compound & symmetry & functional & result \\
\hline
Al4CuRh & No. 123 & rSCAN & computed band gap 0.00 eV \\
Ga2InN3 & No. 12 & SevenNet-0 (machine-learned potential) & E_f 0.07 eV per atom \\